When gaseous CrOCl3 (name: trichlorooxochromium) is calculated with CCSD(T)//ωB97X-D3(BJ) (remark: not checked against measurements; a large triples correction; spin-contaminated), the anion vertical detachment energy is 4.66 eV.
When gaseous IrCp(CO)(CNMe) (name: carbonyl(cyclopentadienyl)(methyl isocyanide)iridium) is calculated with PBE0-D3(BJ)//ωB97X-D3(BJ) (remark: not checked against measurements; the ion is at best metastable), the anion vertical detachment energy is 1.22 eV.
When gaseous MnO2 (name: manganese dioxide) is calculated with PBE0-D3(BJ)//ωB97X-D3(BJ) (remark: not checked against measurements; the double hybrid and the other functionals disagree), the anion vertical detachment energy is 2.59 eV.
We ran B2GP-PLYP-D3(BJ)//ωB97X-D3(BJ) on gaseous Fe(CO)3(CNMe) (name: tricarbonyl(methyl isocyanide)iron) (remark: not checked against measurements; spin-contaminated) and found that its anion vertical detachment energy is 1.97 eV.
When gaseous RuCl(NH2) (name: amidochlororuthenium) is calculated with B2GP-PLYP-D3(BJ)//ωB97X-D3(BJ) (remark: not checked against measurements; not a one-electron transition, so may not be a spectrum's first strong band), the anion vertical detachment energy is 2.01 eV.
We ran r2SCAN-D4//ωB97X-D3(BJ) on gaseous RhHCl (name: chlorohydridorhodium) (remark: not checked against measurements; not a one-electron transition, so may not be a spectrum's first strong band) and found that its anion vertical detachment energy is 2.87 eV.
We ran ωB97M-V//ωB97X-D3(BJ) on gaseous BH3(thf) (name: trihydrido(tetrahydrofuran)boron) (remark: not checked against measurements; the ion is at best metastable) and found that its anion vertical detachment energy (the anion is in loosely held pieces) is 0.29 eV.
When gaseous FeBr(CO)2 (name: bromodicarbonyliron) is calculated with PBE0-D3(BJ)//ωB97X-D3(BJ) (remark: not checked against measurements), the anion vertical detachment energy is 2.57 eV.